First-principles data

the gas-phase dissociation InMe2(OPh) → InMe(OPh) + CH3; PBE0-D3(BJ)//ωB97X-D3(BJ) (remark: not checked against measurements); bond dissociation energy at 0 K: 2.57 eV
aqueous cleavage of the In-O bond of In(OH)2(H2O)-OSn(OH)3 (a cluster model of an oxide of In, Ga, Zn or Sn, such as IGZO or ITO) by HF2⁻, pathway with the entering group first bound to the metal, at 1 M etchant with 3 more explicit waters; ωB97M-V/SMD//B3LYP-D4 (remark: this method missed its lab check; includes the metal's uptake of water; the metal may hold too few waters; forms with a further bridge, which can be much lower, were left out); electronic energy of the product complex relative to the separated reactants: -169.8 kJ/mol
amorphous In-Ga oxide (In:Ga = 1:5), O atom (bonded to 1 In and 2 Ga at 1.82 to 2.22 Å), defect-free, quenched sample 2; LAK on r²SCAN geometries (remark: such values missed their lab check; a learned potential made the glass); quadrupole coupling C_Q of ¹⁷O: 4.82 MHz
gas-phase dissociation Ti(vinyl)Cl3 → TiCl3 + C2H3; r²SCAN-D4//ωB97X-D3(BJ) (remark: not checked against measurements); bond dissociation energy at 0 K: 2.62 eV
amorphous SiO2 with 4.1 OH per nm², tris(acetylacetonato)ruthenium adsorbed on a full inhibitor layer of acetic acid (bound by AcOH + OH* → C2H3O2* + H2O; 3.4 per nm²), 1.45 nm² cell; r²SCAN+rVV10 (remark: crowded by its periodic images; one patch of a glass that a learned potential made; the slab has a lower form); shortest distance from the molecule's O to an inhibitor's H: 2.11 Å; height of the precursor's Ru above the undisturbed layer's top heavy atom: 0.4 Å; net Bader charge of the adsorbed molecule: 0.04 e
gaseous GeCl2(OH), name: dichloro(hydroxo)germanium; CCSD(T)//ωB97X-D3(BJ) (remark: not checked against measurements); vertical ionization energy: 9.39 eV; adiabatic ionization energy: 8.19 eV; vertical electron affinity: 2.54 eV; adiabatic electron affinity: 3.54 eV; anion vertical detachment energy: 4.45 eV
the gas-phase ligand exchange TiCpCl3 + Si2H6 → TiHCpCl2 + SiH3SiH2Cl; ωB97M-V//ωB97X-D3(BJ); Eckart tunneling factor at the highest transition state (100 °C): 1; Eckart tunneling factor at the highest transition state (200 °C): 1; Eckart tunneling factor at the highest transition state (300 °C): 1; Eckart tunneling factor at the highest transition state (400 °C): 1
pair of neutral Sc and Ru atoms in vacuum, lowest electronic state found, relative to the separated-atom limit; scalar-relativistic r²SCAN (remark: not checked against measurements); interaction energy (0.6 Å apart): 907.3 eV; interaction energy (0.7 Å apart): 524.9 eV; interaction energy (0.8 Å apart): 298.0 eV; interaction energy (0.9 Å apart): 172.0 eV; interaction energy (1 Å apart): 100.8 eV; interaction energy (1.1 Å apart): 58.82 eV